Calculated properties

PBEsol run on Ga3AlN3P [#156], carbon substitutional on nitrogen (C_N) (next to 1 Al and 3 Ga), 1 out of 12 (remark: doubtful) finished: N(E) within ~0.4 eV of E_F = 0.047 states/eV per atom
PBEsol run on HfTiGe2(010) slab [#38], film 7.6 angstroms in thickness finished: mean nearest-neighbour distance = 2.669 angstrom, film thickness measured between the outermost atomic centers = 5.983 angstrom, minimum atomic pair distance r_min = 2.608 angstrom
MACE-MPA-0 (machine-learned potential) run on WIrO4 [Cmmm] (remark: doubtful: it relaxed to a cell whose proportions differ from the given one's by over 8%) finished: atomic volume = 11.7 A^3/atom
PBEsol run on ZrWC2 [#166], niobium substitutional on zirconium (Nb_Zr), 1 out of 7 finished: N(E) within ~0.4 eV of E_F = 0.318 states/eV per atom